According to HSE06 on r²SCAN geometries, an O atom (neighbours Ga at 1.85 Å (which has 4 O), Ga at 1.86 Å (3 O), Zn at 1.98 Å (4 O); 2.42 Å from the defect) at an O vacancy (charge +1; the missing O was bonded to 2 Ga and 2 Zn; nearest metals Ga at 1.6 Å, Zn at 1.9 Å, Zn at 2.4 Å, Ga at 2.4 Å and Zn at 3.5 Å) in amorphous InGaZnO4 (remark: a learned potential made the glass; this form is never the stable one in HSE06) has an integrated s spin density within the atom's PAW sphere of 0.005 electrons and a p contribution to the atom's net spin in its projector augmented-wave (PAW) sphere of 0.050 electrons.